Computed values

Within DFT (r2SCAN), the (110) surface plane of TiMoGeSi$_{3}$ [P4mm] is found to have a workfunction of 4.13 eV.

Within DFT (r2SCAN), Heusler ScPt$_{2}$Al is found to have a calculated bandgap of 0.00 eV.

Within r2SCAN+rVV10, the (111) surface plane of Cs$_{2}$Si$_{2}$Te$_{2}$S$_{3}$ [P2$_{1}$3] (remark: may be polar) is found to have a γ$_{surf}$ of 0.27 J/m^2.

the magnesium vanadium oxide MgV$_{2}$O$_{4}$ [I4$_{1}$/a] (temperature: 600) was studied in Boltzmann equation in r2SCAN+U, where its r2SCAN+U BTE mode-averaged phonon linewidth normalized by frequency at 600 K equals 1.80 % and its off-diagonal share of the phonon thermal conductivity at 600 K in an r2SCAN+U BTE calculation equals 4.24 %.